{"compound": "reaction Ru(chd)(CO)3* → Ru(cyclo[CH2CHCHCHCHCH])(CO)3* + H* on Ru(0001) precovered with 7.5 CO per nm²", "system": "1.59 nm² cell, chd: 1,3-cyclohexadiene", "method": "RPBE//rev-vdW-DF2", "remark": "the barrier may be too high, as the path starts above the reactants' lowest state", "reverse activation barrier from the separately adsorbed products [eV]": 1.56, "energy of the transition state relative to the gas-phase reactant [eV]": 2.62}
{"compound": "surface reaction CH3O_ads → CH3_ads + O_ads on single-crystal Ni(111)", "method": "harmonic transition-state theory on r2SCAN+rVV10//rev-vdW-DF2", "remark": "the same calculation in rev-vdW-DF2 missed its lab check on barriers", "log10 of the forward rate constant in s⁻¹ (200 °C)": -2.7, "log10 of the forward rate constant in s⁻¹ (300 °C)": 0.0, "log10 of the forward rate constant in s⁻¹ (400 °C)": 2.0, "log10 of the backward rate constant in s⁻¹ (300 °C, per site at unit coverages)": -3.1}
{"compound": "polar orthorhombic (Pca21) ZrO2", "system": "(011) film at -2% biaxial strain", "method": "r2SCAN+rVV10", "volume per cation site [Å³]": 33.17, "mean polar displacement of the anions from their fluorite sites [Å]": 0.301, "mean in-plane stress (positive if tensile) [GPa]": -7.7}
{"compound": "initially clean α-Al2O3(0001) after 1:2 replacement of oxygen by chlorine (5.1 O nm⁻² replaced)", "system": "reaction O(surface) + 2 HCl(g) → 2 Cl(surface) + H2O(g), periodic surface cell, 1.37 nm² in area", "method": "RPBE//r2SCAN+rVV10", "remark": "not checked against measurements; a rebuilt layer, which a real surface needn't reach", "mean reaction energy (from zero up to this coverage) [eV]": -0.70, "mean reaction energy (from 2.9 per nm² up to this coverage) [eV]": 0.25}
{"compound": "CuAl2", "space_group": "I4/mcm", "system": "Cr_{Cu}", "method": "r2SCAN meta-GGA", "remark": "it's magnetic in only some functionals", "relaxation volume (192-site supercell) [Å³]": 5.2, "distance from the defect atom to the nearest Cu atom [Å]": 2.43, "Bader charge of the Cr defect atom [e]": -1.13, "local magnetic moment of the Cr defect atom along the cell's [μB]": 2.62}
{"compound": "supported Pt_6 cluster on bare TaC(100)", "system": "most stable structure located, not reacted with the substrate", "method": "GGA-PBEsol", "remark": "the same calculation in r2SCAN+rVV10 missed its lab check; the program warned about an electronic state", "binding energy per atom against free atoms (positive if bound) [eV]": 6.01}
{"compound": "the first intermediate in the aqueous cleavage of the Si-O bond of SiF3-OSiH3 (a cluster model of SiO2) by water (helped by H2PO4⁻)", "system": "3 further explicit waters, etchant at 1 mol/L, associative path; at this point: adduct", "method": "B3LYP-D4/C-PCM", "Si-O distance (bond to the leaving group) [Å]": 1.643}
{"compound": "diamond cubic Si", "space_group": "Fd-3m", "system": "interstitial Nb, charge +1, spin 1, about C3v symmetry, nucleus: Nb with 10 Si at 2.44 to 2.81 Å, part of the defect and with the most spin", "method": "r2SCAN on HSE06 geometries", "remark": "not checked against measurements; sensitive to the k-mesh", "quadrupole coupling eQVzz/h of ⁹³Nb [MHz]": 20.3}
{"compound": "S_Sc at the Al3Sc(111)//Ru(0001) CSL interface", "system": "on the Sc site 0.6 Å from the interface, 1 solute atom per 0.87 nm², 3:13 surface cell match, 16.1° rotation, Ru strained by 2.7% and 2.7%", "method": "r2SCAN meta-GGA", "remark": "not checked against measurements; an idealized interface, with no sites tried inside the Ru", "segregation energy from a substitutional site in bulk Al3Sc (negative if bound) [eV]": -1.03}
{"compound": "dissociative electron ionisation of an isolated CFI2 molecule into CI2⁺, atomic fluorine and 2 outgoing electrons", "method": "PBE0-D3(BJ)//ωB97X-D3(BJ)", "remark": "not checked against measurements", "thermochemical threshold energy at 0 K [eV]": 12.44}
{"compound": "the aqueous oxidation of the Si-H bond of Si(GeH3)3-H (a cluster model of SiGe) by peracetic acid", "system": "3 further explicit waters, etchant at 1 mol/L, one-step oxidation", "method": "ωB97M-V/SMD//B3LYP-D4", "remark": "this method missed its lab check; B3LYP-D4 and ωB97M-V disagree, so the saddle may be misplaced; probably too high, as this functional overestimates saddles with a long O-O bond", "gas-phase electronic part of the Gibbs energy barrier at 25 °C [kJ/mol]": 115.1, "continuum solvation part of the Gibbs energy barrier at 25 °C [kJ/mol]": -22.0, "zero-point part of the Gibbs energy barrier at 25 °C [kJ/mol]": -4.3, "thermal enthalpy part of the Gibbs energy barrier at 25 °C [kJ/mol]": 2.5, "entropic (-TΔS) part of the Gibbs energy barrier at 25 °C [kJ/mol]": 49.8}
{"compound": "ferroelectric LiNbO3", "space_group": "R3c", "system": "Cr_{Nb}", "method": "HSE06 hybrid DFT", "remark": "a charge may not be stable; this method missed its lab check on levels", "emission width at 300 K (electron capture at charge -1) [eV]": 0.85}
{"compound": "Ge", "space_group": "P6_3/mmc", "system": "Ti-on-Ge substitutional defect at the (0001)-plane I3 (T2) SF, charge state 0", "method": "r2SCAN (VASP)", "remark": "not checked against measurements", "segregation energy (on the site nearest the fault plane, negative if bound) [eV]": 0.089, "segregation energy (on the lowest site near the fault, negative if bound) [eV]": 0.073, "change in the fault energy per 1% of sites (estimated for a dilute random solution) [mJ/m²]": 8.6}
{"compound": "alpha-Si3N4", "space_group": "P31c", "system": "Fe on Si's site, on the 6c site with 4 N neighbours at a mean 1.74 Å", "method": "r2SCAN with HSE06 band edges", "remark": "not converged with the cell's size; less sure for a partly filled d or f shell; a charge may not be stable; the carriers may be the host's own; the host's gap may be too narrow; this method missed its lab check", "transition level above valence band (+2/+1) [eV]": 0.05, "transition level below conduction band (+2/+1) [eV]": 6.08}
{"compound": "non-crystalline In–Ga–Zn oxide with [In]:[Ga]:[Zn] = 3:1:1", "system": "In atom (bonded to 5 O; 3.85 Å from the defect) at an O vacancy (charge 0; the missing O was bonded to 1 In and 3 Zn; nearest metals In at 1.2 Å, Zn at 2.0 Å, Zn at 2.4 Å, Zn at 2.8 Å and Zn at 3.3 Å)", "method": "HSE06 on r2SCAN geometries", "remark": "such values missed their lab check, which had only other elements; a learned potential made the glass", "quadrupole coupling C_Q of ¹¹⁵In [MHz]": -108}
{"compound": "Ru at the Mo(110)/α-quartz SiO2(0001) coincidence interface with O-terminated SiO2", "system": "area per solute 1.19 nm², supercell with 17:6 surface cells, rotation angle 4.7°, in-plane strains in SiO2 of -0.9% and -4.3%", "method": "r2SCAN meta-GGA", "remark": "this method missed its lab check; an idealized interface, with no sites tried inside the SiO2; the partner has distorted; the conductor would break within itself first; the fracture surfaces are metastable; the bare oxygen-rich face may have a lower form", "Rice-Wang change in the work of separation per solute atom (negative if embrittling) (solute on the Mo fracture surface) [eV]": -1.31, "change in the work of separation per area (solute on the Mo fracture surface) [J/m²]": -0.18}